With PBEsol, we obtain for Al7 Cu1 [C2/m, #12] (-3.6% equibiaxial strain in (001), other strain components zero) a DOS within ~0.2 eV of E_F of 0.354 states/eV per atom, a strain energy per atom of 29.33 meV/atom and an average in-plane normal stress (+ tensile, − compressive) of -9.259 GPa. With PBEsol, we obtain for Pd2GeSi [P21/m] (+2.4% biaxial strain in the (001) plane) a DOS within ~0.2 eV of E_F of 0.242 states/eV per atom, a strain energy per atom of 10.99 meV/atom and an average in-plane normal stress (+ tensile, − compressive) of 4.729 GPa.